Calculated properties

* polar o-ZrO₂ with 18.8% of the cations replaced by Gd and 4.69% of the O sites left vacant as compensation, zero stress, one Zr₂₆Gd₆O₆₁ special quasirandom structure (SQS): DFT-PBEsol (remark: not checked against measurements; the polar phase is strongly distorted; a more distorted form of the stress-free polar phase is lower) bulk modulus (Voigt–Reuss–Hill average) 189 GPa, G_VRH 76 GPa
* polar orthorhombic (Pca21) ZrO2 with C on 6.25% of the cation sites, stress-free, one quasi-random Zr30C2O64 cell: DFT-HSE06 (remark: not checked against measurements) bulk modulus (Voigt–Reuss–Hill average) 188 GPa, G_VRH 92 GPa
* polar orthorhombic (Pca21) Hf0.5Zr0.5O2 with Nb on 6.25% of the cation sites and N on 3.12% of the anion sites, stress-free, one quasi-random Hf15Zr15Nb2O62N2 cell: DFT-HSE06 (remark: not checked against measurements) bulk modulus (Voigt–Reuss–Hill average) 207 GPa, G_VRH 112 GPa
* polar o-HfO₂ with 6.25% of the cations replaced by Y and 1.56% of the O sites left vacant as compensation, zero stress, one Hf₃₀Y₂O₆₃ special quasirandom structure (SQS): DFT-r2SCAN (remark: not checked against measurements) bulk modulus (Voigt–Reuss–Hill average) 213 GPa, G_VRH 108 GPa
* Ga,Sc-codoped polar orthorhombic (Pca2_1) ZrO₂ with Ga on 6.25% and Sc on 6.25% of the cation sites and compensating vacancies on 3.12% of the O sites, zero stress, one Zr₂₈Ga₂Sc₂O₆₂ special quasirandom structure (SQS): r²SCAN+rVV10 (remark: not checked against measurements; the polar phase is strongly distorted; uncertain, as one strain is very soft) bulk modulus (Voigt–Reuss–Hill average) 190 GPa, G_VRH 82 GPa
* tetragonal (P42/nmc) ZrO₂ doped with Ge on 3.12% of the cation sites, plus uncompensated vacancies on 1.56% of the O sites, zero stress, one Zr₃₁GeO₆₃ special quasirandom structure (SQS): r²SCAN+rVV10 (remark: not checked against measurements) bulk modulus (Voigt–Reuss–Hill average) 184 GPa, G_VRH 62 GPa
* polar o-ZrO₂ with 9.38% of the cations replaced by Ca and 4.69% of the O sites left vacant as compensation, zero stress, one Zr₂₉Ca₃O₆₁ special quasirandom structure (SQS): DFT-PBEsol (remark: not checked against measurements; the polar phase is strongly distorted; uncertain, as one strain is very soft) bulk modulus (Voigt–Reuss–Hill average) 189 GPa, G_VRH 80 GPa
* tetragonal (P42/nmc) HfO2 with Zr on 25% of the cation sites, stress-free, one quasi-random Hf24Zr8O64 cell: r²SCAN+rVV10 (remark: not checked against measurements) bulk modulus (Voigt–Reuss–Hill average) 206 GPa, G_VRH 75 GPa